1. RuAl (Pm$\bar{3}$m), randomly placed Sn atoms on Al sites, 24% of Al sites, equivalent to 11.8 per 100 total lattice sites: GGA-PBEsol minimum Sn–Sn nearest-neighbor distance 3.01 Å, minimum interatomic distance r$_{min}$ for Sn-Al pairs 2.96 Å, minimum interatomic distance r$_{min}$ for Sn-Ru pairs 2.59 Å, minimum Al–Al nearest-neighbor distance 2.92 Å, minimum interatomic distance r$_{min}$ for Al-Ru pairs 2.54 Å, minimum Ru–Ru nearest-neighbor distance 2.91 Å